First-principles data

compound	case	functional	remark	Zn 1s binding energy shift without final-state effects, relative to the Zn average in the defect-free film [eV]	initial-state ΔBE(Zn 1s) vs. the same atom without the defect [eV]
low-density a-InGaZnO4 model with ρ = 5.24 g·cm⁻³	Zn atom (neighbours O at 1.94 and 1.96 Å; H at 1.75 Å; nearest metal Ga at 2.56 Å; 1.34 Å from the defect) at an O vacancy holding one H (charge -1; as H on metal; the missing O was bonded to 1 Ga and 2 Zn; nearest metals Zn at 1.3 Å, Zn at 1.6 Å, Ga at 1.7 Å, In at 3.1 Å and Zn at 3.5 Å)	r²SCAN	not checked against measurements; a learned potential made the glass; metals trap two of the electrons, and in HSE06 such forms are almost never as stable as charge +1; without the cell's charged background, about 0.2 eV higher per unit of positive charge; with the core hole its sign may differ	0.84	0.92